Simulation summary

formula; symmetry; method; result
TiTaPdAu; P4mm; r²SCAN; "3d-projected electron count per Ti site in the occupied bands 2.9; occupied Ti 3d band center relative to the Fermi level -1.97 eV; 5d-projected electron count per Ta site in the occupied bands 3.9; occupied Ta 5d band center relative to the Fermi level -2.45 eV; 4d-projected electron count per Pd site in the occupied bands 9.2; occupied Pd 4d band center relative to the Fermi level -3.82 eV"
Na4In3GaO8; R-3m; r2SCAN shifted to the HSE06 gap; "direct-transition absorption onset at α = 1 × 10⁴ cm⁻¹ 4.23 eV; computed absorption onset energy minus bandgap 0.48 eV; direct-transition absorption onset at α = 10 × 10⁴ cm⁻¹ 4.71 eV; direct-transition absorption coefficient α(589 nm) 0.00 per μm; maximum theoretical PV efficiency for a 0.5-micrometer-thick absorber (direct absorption only) 0.0 %"
Sc2IrPtAl4; Amm2; r²SCAN; "free-carrier plasma frequency 4.12 eV; Fermi-surface rms average of v_F 4.60 ×10⁵ m/s; ρλ 14.4 ×10⁻¹⁶ Ω m²; ω_p,min 3.56 eV; largest principal plasma frequency 4.70 eV; ρ × λ (best axis) 11.9 ×10⁻¹⁶ Ω m²"
SrIr2In2; P21/m; r²SCAN; "σ_abs/V for a small spherical nanoparticle in water at λ = 400–700 nm 20 μm²/μm³; σ_abs/V for a small spherical nanoparticle in water at λ = 700–1350 nm 4.5 μm²/μm³"
Mg2TiPd3; P4/mmm; r²SCAN; "zz component of the Mg electric-field-gradient tensor in its principal axis system -0.45 ×10²¹ V/m²; Mg quadrupolar asymmetry parameter η_Q 0.00; absolute value of the nuclear quadrupole coupling constant of magnesium 2.14 MHz; max. NQR freq. (Mg) 0.643 MHz; zz component of the Ti electric-field-gradient tensor in its principal axis system 0.31 ×10²¹ V/m²; Ti quadrupolar asymmetry parameter η_Q 0.00"
CaTeF6; Fm-3m; r²SCAN; "ΔE_hull 105 meV per atom; cohesive energy 4.08 eV/atom; ρ 2.88 g/cc; heat of formation with spin-orbit effects included -2.870 eV/atom"
Fr3RuH7; Fmm2; HSE; computed bandgap energy 3.40 eV
K2Sc2Sb2O; I4/mmm; r2SCAN+rVV10; "zz component of the O electric-field-gradient tensor in its principal axis system -2.67 ×10²¹ V/m²; O quadrupolar asymmetry parameter η_Q 0.00; absolute value of the nuclear quadrupole coupling constant of oxygen 1.65 MHz; max. NQR freq. (O) 0.496 MHz"
CoNi7Pt4; P-1; r²SCAN; "first-neighbor distance r(Co–Ni) 2.51 Å; Ni–Ni nearest-neighbor distance 2.51 Å; first-neighbor distance r(Ni–Pt) 2.52 Å"
La2Rh2Sn3; C2/m; r²SCAN; "interband part of Im ε(ω) at a photon energy of 3 eV 12; interband part of Im ε(ω) at a photon energy of 5 eV 9.7"
TlNpH2Br8; P-1; r2SCAN+rVV10; "ΔE_hull 45 meV per atom; cohesive energy 2.88 eV/atom; ρ 4.76 g/cc; heat of formation with spin-orbit effects included -0.890 eV/atom"
WMo2Te2Se4; P3m1; r2SCAN+rVV10 shifted to the HSE06 gap; "long-wavelength refractive index 3.66; ε_inf 13.4; RI at 589 nm 4.29; Δn (long-wavelength limit) 0.824; birefringence value (Δn) at λ = 589 nm 1.181; direct-transition absorption onset at α = 1 × 10⁴ cm⁻¹ 1.54 eV"
Cr8N; P42/mnm; r²SCAN; "d ln μ/d ln V of the magnetic moment μ 1.99; modulus of hydrostatic compression 106 GPa"
Fe3Sn; I4/mmm; r²SCAN; density of states at the Fermi level 0.58 per eV per atom
TcHBrCl6; P1; r2SCAN+rVV10; "absolute value of the nuclear quadrupole coupling constant of hydrogen 0.073 MHz; max. NQR freq. (H) 0.057 MHz; zz component of the Br electric-field-gradient tensor in its principal axis system 128 ×10²¹ V/m²; Br quadrupolar asymmetry parameter η_Q 0.01; absolute value of the nuclear quadrupole coupling constant of bromine 953 MHz; max. NQR freq. (Br) 476 MHz"
KV5S8; Cm; r2SCAN shifted to the HSE06 gap; "long-wavelength refractive index 3.27; ε_inf 10.7; RI at 589 nm 3.28; Δn (long-wavelength limit) 0.268; birefringence value (Δn) at λ = 589 nm 0.598; direct-transition absorption onset at α = 1 × 10⁴ cm⁻¹ 1.43 eV"